First-principles data

indium nitride (InN), W replacing In (W_In), q = +3, defect density 1×10²⁰ cm⁻³, without phonon-carrier scattering, orientational average by r2SCAN + T-matrix and Boltzmann transport (remark: this method missed its lab check on dopants that give free carriers; the defect's scattering is probably a little low) → κph at T = 200 K 72.2 W/m·K, κph at T = 400 K 40.1 W/m·K, κph at T = 600 K 28.4 W/m·K
In-Ga-O in the amorphous phase (In:Ga at. ratio 2:1), In atom (bonded to 5 O; 3.83 Å from the defect) at an O vacancy (charge +2; the missing O was bonded to 2 In and 1 Ga; nearest metals Ga at 2.1 Å, In at 2.3 Å, In at 2.4 Å, In at 3.4 Å and In at 3.6 Å) by HSE06 on r2SCAN geometries (remark: such values missed their lab check, which had only other elements; a learned potential made the glass) → ¹¹⁵In quadrupolar coupling constant C_Q -193 MHz
gallium nitride (GaN), Be interstitial neighboring Cd replacing Ga (Be_i–Cd_Ga), charge +1, atom: N with 1 Be at 1.60 Å, 3 Ga at 1.98 Å and 1 Cd at 2.30 Å, 1.6 Å from the defect by r2SCAN → QTAIM atomic charge of N in the ground state -1.84 e, change in N Bader charge relative to the perfect crystal -0.23 e
hexagonal La2O3(0001) hydroxylated to 10.0 OH/nm², reaction OH* + NH3 → NH2* + H2O (surface group's replacement), periodic surface cell, 1.20 nm² by rev-vdW-DF2//r2SCAN+rVV10 (remark: not checked against measurements; a higher saddle may lie on the way; a lower path may exist; the product isn't quite the equation's; the saddle covers only a later part of the step) → ΔE‡ (from the adsorbed state) 1.30 eV, saddle-point energy relative to the separated reactants 0.78 eV